Calculated properties

At the PBEsol level, the [001] step on the (110) surface of molybdenum (Im-3m) (non-reconstructed (750) vicinal slab, 1 ML step height, 13.3 Å terrace width) shows a drop in ledge energy per repeat length on geometry optimization of 237 meV, a total coordination deficit per step period relative to the terraces (r_cut = 3.25 Å) of 2, a period along the step edge of 3.13 angstrom and a step height of 2.21 angstrom.
According to r2SCAN ΔSCF on r2SCAN+rVV10 geometries, a surface Co atom (bonded to 7 Si, and to 2 C of the adsorbate; 0.2 Å below the adsorbate-free surface's top heavy atom) beside intact adsorbed hexafluoroacetylacetone (enol) on bare CoSi2(111), ending in a Si-Co-Si trilayer (coverage 0.91 per nm²) (remark: its lab check passed, but had no case like this; its calibration, in a metal, may not carry over) has a Co 2p3/2 core-level binding energy relative to EF (calibrated against one experimental peak) of 778.70 eV.
According to B2GP-PLYP-D3(BJ)//ωB97X-D3(BJ), the gas-phase dissociative ionization e⁻ + WCp → W⁺ + Cp + 2 e⁻ (remark: not checked against measurements; a ground state's spin is unsure; a structure keeps a stray imaginary mode) has a thermodynamic threshold energy at 0 K of 11.32 eV.
At the ωB97M(2)//PBE0-D3(BJ) level, the gas-phase reaction HfCp2Cl2 + H2O → HfCpCl2(OH) + CpH (remark: not checked against measurements) shows an enthalpy change of the reaction at 298 K of 26.1 kJ mol⁻¹.